Computed values

[r2SCAN+rVV10] silver (Ag) in Amm2: magnetic moment = 0.0 μB per atom
[DFT (PBEsol)] Ca4Cu2Te3 in P-3m1: magnetic moment = 0.0 μB per atom
[DFT (r2SCAN)] Ta4BC3 in Cmcm: magnetic moment = 0.0 μB per atom
[r2SCAN+rVV10] V2PTe2 in R-3m (remark: the magnetic order is undecided): magnetic moment = 0.0 μB per atom
[DFT (r2SCAN)] Tm3Ni6Si2 in Im-3m (remark: 4f moments left out): magnetic moment = 0.0 μB per atom
[r2SCAN+D4] Zn2NCl in P-3m1: magnetic moment = 0.0 μB per atom
[DFT-LDA] AlTaO4 in I41md: magnetic moment = 0.0 μB per atom
[r2SCAN+rVV10] Bi15SbO8F32 in P1: magnetic moment = 0.0 μB per atom
[r2SCAN+rVV10] BiGaF8 in C2/m: magnetic moment = 0.0 μB per atom
[DFT (r2SCAN)] Ti7Ir2C6 in P-3m1: magnetic moment = 0.0 μB per atom
[hybrid DFT (HSE06)] RbInO2 in R-3m: magnetic moment = 0.0 μB per atom
[DFT (r2SCAN)] Zr9Ga2C6 in P-31m: magnetic moment = 0.0 μB per atom
[DFT (r2SCAN)] Hf6Ta19C21N6 in P-31m: magnetic moment = 0.0 μB per atom
[DFT (r2SCAN)] FeCoAlSi in F-43m: magnetic moment = 0.0 μB per atom
[hybrid DFT (HSE06)] bronze-phase titanium dioxide: magnetic moment = 0.0 μB per atom
[hybrid DFT (HSE06)] bismuth titanate (Bi4Ti3O12) in I4/mmm: magnetic moment = 0.0 μB per atom
[DFT (r2SCAN)] LaNi4Rh in Cmmm: magnetic moment = 0.4 μB per atom
[r2SCAN+U] iron(II) molybdate (FeMoO4) in P-1: magnetic moment = 0.0 μB per atom
[r2SCAN+U] K2Mn(SO4)F3 in Pbcn: magnetic moment = 0.0 μB per atom
[DFT (r2SCAN)] HfTi5C3 in C2/m: magnetic moment = 0.0 μB per atom
[r2SCAN+D4] AsSeS in C2: magnetic moment = 0.0 μB per atom
[r2SCANh] In15RhMo8O48 in Cmm2: magnetic moment = 0.0 μB per atom
[DFT (r2SCAN)] Be15Al4O21 in P31m: magnetic moment = 0.0 μB per atom
[DFT (r2SCAN)] CsCu6O8 in C2/m (remark: the magnetic order is undecided): magnetic moment = 0.1 μB per atom
[DFT (r2SCAN)] Mg2Pd5Hg5Te2 in Cmcm: magnetic moment = 0.0 μB per atom
[r2SCAN+D4] tantalum ditelluride (TaTe2) in P21/m: magnetic moment = 0.0 μB per atom
[hybrid DFT (HSE06)] AgGe(NH3)I3 in Cc: magnetic moment = 0.0 μB per atom
[DFT (r2SCAN)] Li2YON in P3m1: magnetic moment = 0.0 μB per atom
[DFT (r2SCAN)] CuSb in P21/m: magnetic moment = 0.0 μB per atom
[r2SCAN+rVV10] LaNi3 in Pmma (remark: the magnetic order is undecided): magnetic moment = 0.1 μB per atom
[DFT (r2SCAN)] LiRh3Cu4In8 in Pm-3m: magnetic moment = 0.0 μB per atom
[DFT (r2SCAN)] LuCuSe2 in C2/m: magnetic moment = 0.0 μB per atom